{"compound": "hafnon (HfSiO4)", "system": "Ge dopant on a Hf site, in its lowest form at each charge", "method": "HSE", "remark": "not checked against measurements", "charge-state transition level (0/-2) referenced to the VBM [eV]": 3.93, "pressure coefficient of ε(0/-2) − EV [meV/GPa]": 63, "pressure derivative of the (0/-2) level depth below the conduction-band minimum [meV/GPa]": -39}
{"compound": "CCHC(ads) → CHC(ads) + C(ads) on Ir(111)", "method": "optB88-vdW//rev-vdW-DF2", "remark": "the same calculation in rev-vdW-DF2 missed its lab check", "intrinsic activation energy of the surface step, from the adsorbed reactant [eV]": 1.19}
{"compound": "RhSi", "space_group": "Pnma", "system": "Al on Si's site", "method": "LAK + defect scattering theory", "remark": "not checked against measurements; only the initial slope, as a whole at.% may add far less", "Δρ0,avg/c in the dilute limit [μΩ cm per at.%]": 24.9}
{"compound": "titanium-doped Hf0.5Zr0.5O2, orthorhombic, space group Pbcn (No. 60), 6.25% cation-site doping", "system": "clamped to the polar phase's (001) plane at 0% biaxial strain, in its own lowest orientation, one quasi-random Hf15Zr15Ti2O64 cell", "method": "r2SCAN+rVV10", "effective coordination of O atoms": 2.9, "mean bond length at O sites [angstrom]": 2.089}
{"compound": "bare Mo(110)", "system": "surface Mo atom (bonded to 10 Mo, and to S of the adsorbate; level with the adsorbate-free surface's top heavy atom; one of 2 alike) beside reacted BuSH (split into C4H9S (on Mo) and H (on Mo)), coverage 0.89 per nm²", "method": "RPBE ΔSCF on r2SCAN+rVV10 geometries", "remark": "its lab check passed, but had no case like this; other products may be lower", "Mo 3d5/2 BE (vs. EF, one-point calibration to experiment) [eV]": 227.70, "Mo 3d5/2 CLS relative to the substrate component [eV]": -0.19}
{"compound": "substrate-free ZrO2 film 6 cation layers thick, cut parallel to the (010) plane of the monoclinic P21/c crystal", "system": "with 1 × (O replaced by NH) on each face per 27 Å² cell", "method": "PBEsol on r2SCAN+rVV10 geometries", "remark": "not checked against measurements; sensitive to the arrangement of H", "unsigned vacuum potential jump ΔV_vac between opposite faces [eV]": 0.00}
{"compound": "wet-etch step in which aqueous HF2⁻ breaks the SiF-Si dimer backbond of the H-capped Si9 cage cut from Si(100)", "system": "3 further explicit waters, etchant at 1 mol/L, associative path", "method": "PBE0-D3(BJ)/SMD//B3LYP-D4", "remark": "this method missed its lab check; no saddle was found, so a constrained structure stands in for it", "ΔG(TS3) vs. separated reactants (Si–F formation, H transfer, 25 °C) [kJ/mol]": 84.7}
{"compound": "amorphous Al2O3 on amorphous In3GaZn2O8", "system": "O atom (bonded to 1 Al at 1.74 Å, 1 Zn at 2.04 Å and 1 In at 2.12 Å; 2.7 Å from the defect's centre; 0.7 Å into the amorphous In3GaZn2O8 from the interface) at an O vacancy (charge +2; 2.8 Å into the amorphous In3GaZn2O8 from the interface) in a stack", "method": "r2SCAN ΔSCF on HSE06 geometries", "remark": "atoms' shifts narrowly missed their lab check; one small model of the interface; includes a wider rearrangement of the stack; atoms move off their sites", "O 1s core-level shift relative to the same atom in the defect-free structure [eV]": -0.21}
{"compound": "Al", "space_group": "Fm-3m, cubic", "system": "in tension along [221], other stresses relaxed", "method": "r²SCAN", "lateral strain normal to both the tensile axis and [1-10] at 15% elongation [%]": -5.5}
{"compound": "HfZrO4", "space_group": "P21, monoclinic", "system": "Ga dopant on a Zr site, an ordered alloy, in the growth that favours it most, with chemical potentials relative to the elements of -3.57 eV for Ga and -9.04 eV for Zr", "method": "r2SCAN with HSE06 band edges", "remark": "not checked against measurements", "defect formation energy at the valence band maximum (q = +1) [eV]": 1.34, "defect formation energy at the valence band maximum (q = 0) [eV]": 2.51, "defect formation energy at the valence band maximum (q = -1) [eV]": 3.44, "formation energy (EF = Eg/2) [eV]": 0.59}
{"compound": "atomically rough CsCl-structured RhAl(110) (self-adatom coverage 0.25 ML, random lattice sites)", "system": "mean of 2 samples, 100 Å² surface cell", "method": "r²SCAN", "remark": "not checked against measurements; a wider cell would probably scatter more", "k∥-conserving fraction of electron reflection": 0.65, "proportion of electrons scattered into another band on reflection": 0.27}
{"compound": "gas-phase reaction BH2(OiPr) → BH2(OH) + propene", "method": "PBE0-D3(BJ)", "size of the imaginary frequency along the reaction coordinate at the transition state [cm⁻¹]": 1408, "breaking C-H bond length in the transition state [angstrom]": 1.285, "breaking O-C bond length in the transition state [angstrom]": 2.139, "d(O-H) of the forming bond in the transition state [angstrom]": 1.373}